Calculated properties

compound	space group	case	functional	result
AlAsO4	P2/c	-	harmonic phonons in HSE06 (as a correction to r²SCAN's)	mean phonon wavenumber at the HSE06 level 498 cm⁻¹; ZPE (HSE06) 92.7 meV atom⁻¹; lowest phonon frequency at zone-boundary wavevectors that double the primitive cell (HSE06, imaginary taken as negative) 150 cm⁻¹; upper limit of the phonon spectrum calculated with HSE06 905 cm⁻¹
BaAl₃	Cmcm	-	DFT-r2SCAN	average volume per atom 26.2 Å³ per atom
K₆Mg₃As₄S₁₂	P4̄3m	-	DFT-HSE06	enthalpy of formation -0.84 eV per atom
ZnB₂S₄	I4̄	-	r²SCAN+rVV10	enthalpy of formation -0.62 eV per atom
beryllium hydride	P4₂/mnm	temperature: 300	Boltzmann equation in r²SCAN	average frequency-normalised phonon linewidth at 300 K (Boltzmann transport, r2SCAN) 32.31 %
ScZrPd₆	Fm3̄m	-	DFT-PBEsol	ρ_ph(300 K) along the highest-conductivity axis, with SOC 6.96 μΩ cm; anisotropy of the resistivity tensor (largest/smallest eigenvalue) with spin-orbit effects 1.00; phonon-limited resistivity at 77 K from the Ziman formula, including spin-orbit coupling 1.02 μΩ cm; phonon-limited (1/ρ)(dρ/dT) at T = 300 K (with SOC) 0.364 % per K; τ_Drude (300 K, SOC) 47.6 fs; unscreened plasma energy ħω_p (PBEsol, spin-orbit interaction included) 3.85 eV
MgV₂B₆	P6/mmm	-	DFT-r2SCAN	enthalpy of formation -0.58 eV per atom
Na₄Ba₃SrTi₄Ta₄O₂₄	Cm	-	r²SCAN+rVV10	enthalpy of formation -3.19 eV per atom